Calculated properties

## rock-salt ScS (Fm-3m)
PBEsol results
average DOS within approximately ±0.2 eV of the Fermi level: 0.505 states/eV per atom
Fermi-surface average of vF: 7.534 10⁵ m/s

## TiTaO4 (P-4m2), constrained to the YTaO4 lattice
PBE results
average DOS within approximately ±0.2 eV of the Fermi level: 0.617 states/eV per atom
spin polarization near the Fermi level: 87.75 %
maximum local spin moment: 0.687 μB

## Hf3VC4 (Pm-3m)
WC results
average DOS within approximately ±0.2 eV of the Fermi level: 0.330 states/eV per atom

## Fe4Co3Ni (I4/mmm), -1.2% biaxial strain in the (100) plane
rVV10 results
average DOS within approximately ±0.2 eV of the Fermi level: 1.074 states/eV per atom
spin polarization near the Fermi level: -73.43 %
maximum local spin moment: 2.692 μB

## CrNbCSi (R3m), ε_biax = -0.8% in the (0001) plane
r2SCAN results
average DOS within approximately ±0.2 eV of the Fermi level: 0.414 states/eV per atom
Fermi-surface average of vF: 4.640 10⁵ m/s
spin polarization near the Fermi level: -12.99 %
maximum local spin moment: 2.056 μB

## AgCuSn (I4/mmm)
LDA results
average DOS within approximately ±0.2 eV of the Fermi level: 0.322 states/eV per atom

## Pt4Pb3Si3 (P-6m2)
PBE results
average DOS within approximately ±0.2 eV of the Fermi level: 0.459 states/eV per atom

## Ga2NP (P3m1), (0001) biaxial strain, ε∥ = -1.5%, ε⊥ = 0
LDA results
average DOS within approximately ±0.2 eV of the Fermi level: 0.082 states/eV per atom
E_strain: 5.897 meV per atom
mean biaxial stress (tension positive): -4.263 GPa

## rock-salt TiN (Fm-3m)
PBEsol results
average DOS within approximately ±0.2 eV of the Fermi level: 0.404 states/eV per atom
Fermi-surface average of vF: 7.331 10⁵ m/s

## MnVP2 (P-3m1)
PBE results
average DOS within approximately ±0.2 eV of the Fermi level: 0.727 states/eV per atom
Fermi-surface average of vF: 2.398 10⁵ m/s
spin polarization near the Fermi level: -5.20 %
maximum local spin moment: 1.832 μB

## Mn2FeNi (P4/mmm), ε_biax = -1.5% in the (100) plane
PBEsol results
average DOS within approximately ±0.2 eV of the Fermi level: 1.016 states/eV per atom
Fermi-surface average of vF: 2.316 10⁵ m/s
spin polarization near the Fermi level: 27.81 %
maximum local spin moment: 2.747 μB
E_strain: 2.625 meV per atom
mean biaxial stress (tension positive): -2.319 GPa

## TiNbN2 (P4/mmm), uniaxial [001] strain of +1%, laterally clamped
rev-vdW-DF2 results
average DOS within approximately ±0.2 eV of the Fermi level: 0.457 states/eV per atom
Fermi-surface average of vF: 8.015 10⁵ m/s
E_strain: 2.045 meV per atom
σ_uniaxial (tensile > 0): 6.321 GPa

## CdIn2SnO6 (P-6m2)
r2SCAN results
average DOS within approximately ±0.2 eV of the Fermi level: 0.086 states/eV per atom

## Mg2HfSiP4 (I-4), 10 GPa
WC results
average DOS within approximately ±0.2 eV of the Fermi level: 0.413 states/eV per atom

## W4Mo (C2/m), ε_biax = +2.4% in the (100) plane
LAK results
average DOS within approximately ±0.2 eV of the Fermi level: 0.386 states/eV per atom

## SrAl2SnO6 (P4/mmm)
optB88-vdW results
average DOS within approximately ±0.2 eV of the Fermi level: 0.242 states/eV per atom

## GeV2C2Sn (P3m1)
LDA results
average DOS within approximately ±0.2 eV of the Fermi level: 0.904 states/eV per atom

## BiTiO3 (Pm-3m), 2 GPa
WC results
average DOS within approximately ±0.2 eV of the Fermi level: 0.442 states/eV per atom

## W2CrN3 (P-6m2), constrained to the W2MoN3 lattice
PBE results
average DOS within approximately ±0.2 eV of the Fermi level: 0.595 states/eV per atom
spin polarization near the Fermi level: 59.59 %
maximum local spin moment: 2.135 μB
directionally averaged bare plasma frequency: 2.947 eV
Drude ħω_p (ab-plane component): 3.239 eV
direction-averaged ρλ: 16.89 10⁻¹⁶ Ω m²

## HfZrN2 (Pmmn), +2% biaxial strain in the (001) plane
SCAN results
remark: doubtful
average DOS within approximately ±0.2 eV of the Fermi level: 0.275 states/eV per atom

## NiCu3 (Cmme)
WC results
average DOS within approximately ±0.2 eV of the Fermi level: 0.650 states/eV per atom
spin polarization near the Fermi level: -27.02 %
maximum local spin moment: 0.253 μB

## NbRuCo (Imma), ε_biax = +2% in the (100) plane
PBE results
average DOS within approximately ±0.2 eV of the Fermi level: 1.418 states/eV per atom

## CaLaRu2O6 (Fm-3m)
r2SCAN results
average DOS within approximately ±0.2 eV of the Fermi level: 0.375 states/eV per atom
spin polarization near the Fermi level: -85.56 %
maximum local spin moment: 0.880 μB

## NbOTe (Pmn2_1)
PBE results
average DOS within approximately ±0.2 eV of the Fermi level: 0.637 states/eV per atom